DFT results

Compound & Symmetry & Case & Functional & Remark & Result \\
\hline
Sn$_{2}$ZnMg$_{3}$O$_{8}$ & Imm2 & - & LC-ωPBE & - & calculated maximum gap around the Fermi energy 9.917 eV; calculated HOMO-LUMO energy gap ΔE$_{HL}$ 9.917 eV \\
Y$_{4}$O & Pm$\bar{3}$m & Lu incorporated on the Y sublattice (12-fold site), 1/32 substitution & rev-vdW-DF2 & doubtful: it includes the strain energy of another functional's geometry & substitution energy E$_{sub}$ -0.06 eV \\